Simulation summary

| formula | method | remark | 200 °C forward rate constant, log10(k/s⁻¹) | 300 °C forward rate constant, log10(k/s⁻¹) | 400 °C forward rate constant, log10(k/s⁻¹) | 300 °C reverse rate constant per site at unit coverages, log10(k/s⁻¹) | common logarithm of the reaction probability per molecule striking the surface from the gas at 300 °C |
|---|---|---|---|---|---|---|---|
| AlCl2F* → AlCl2* + F* on Al/Co-terminated CoAl(110) | harmonic transition-state theory on RPBE//rev-vdW-DF2 | no saddle was found on the path | 7.3 | 8.5 | 9.4 | 13.0 | -0.1 |